Calculated properties

AlVSeS3 in P1, triclinic
functional: r²SCAN+rVV10
formation enthalpy: -1.0 eV atom⁻¹

Cr2CoGa in Pmma, orthorhombic
functional: r2SCAN
mean atomic volume: 12 A^3/atom

MgMoO3 in Pnma
functional: r²SCAN+U
max. AM spin splitting: 0.08 eV
avg. altermagnetic splitting ΔE_avg: 0.013 eV
energy of the lowest non-altermagnetic order relative to the lowest altermagnetic order: 4.7 meV per magnetic atom

Mn3TiN3 in P4/nmm, tetragonal
functional: r2SCAN
mass density: 5.89 g/cm3
energy relative to the most stable decomposition products: 7 meV/atom
energy of cohesion: 5.07 eV atom⁻¹
N(E_F): 0.33 per eV per atom